Simulation summary

According to SevenNet-l3i5 (machine-learned potential), the neutral Te_S defect (site 1 of 2) in trigonal Hf₃S₅Te in P31m (27-atom simulation cell, with respect to the elemental phases) (remark: doubtful: it includes the strain energy of another functional's geometry) has an E_f of 1.35 eV.
At the DFT-r2SCAN level, a neutral Na vacancy in NaAlH4 in I41/a (60-atom cell, from the pure elements) shows an E_f of 4.49 eV.